Calculated properties

r2SCAN run on C₂CaO₆Pd (space group R3̄), calculated at 300 K finished: median free path (heat carriers) = 31 nm, median speed (heat carriers) = 3.2 km/s, median lifetime (heat carriers) = 8.2 ps
PBEsol+SOC run on ordered W₀.₅Mo₀.₅ (space group Fd3̄m) finished: superconducting temperature at other mu star (0.10) = 0.20 K, superconducting temperature at other mu star (0.16) = 0.00 K
r2SCAN run on PtSiSb (space group P21/c) (remark: without LO-TO splitting) finished: highest zone-center phonon = 432 cm-1
r2SCAN+SOC run on LiGaSi (space group F-43m) (remark: The undoped crystal's own electrons and holes change the coefficient by 10 μV/K or more up to 10¹⁹ per cm³ at 600 K and up to 10²⁰ at 900 K, and the second set's often at heavier doping and lower temperature too. Those values hang on the gap, and on giving electrons and holes the same relaxation time. r2SCAN usually makes a gap too narrow. HSE06 gives these bands a gap of 0.54 eV) finished: undoped carriers of each sign (300 K) = 5.5e+16 per cm³, undoped carriers of each sign (600 K) = 3e+18 per cm³, undoped carriers of each sign (900 K) = 1.5e+19 per cm³
r2SCAN run on GePtS (space group Pca2₁) finished: refractive indices for light polarised (along a) = 3.981, refractive indices for light polarised (along b) = 3.933, refractive indices for light polarised (along c) = 4.010
r2SCAN+rVV10 and r2SCAN run on Ag₂Ba₂S₂Se (space group C2/m) finished: mean longitudinal polar phonon = 26 meV
r2SCAN run on ordered Ba₀.₅Sr₀.₅AgSF (space group P4mm) finished: powder d = 1.67 pm/V, largest d with pump and harmonic polarised alike = 1.98 pm/V, Miller ratio = 0.033 pm/V
r2SCAN run on O₁₃Re₂S₂ (space group Pba2) (remark: signs depend on the cell's orientation) finished: second-harmonic coefficient (d32) = 8.45 pm/V, second-harmonic coefficient (d31) = 6.13 pm/V, second-harmonic coefficient (d33) = -0.99 pm/V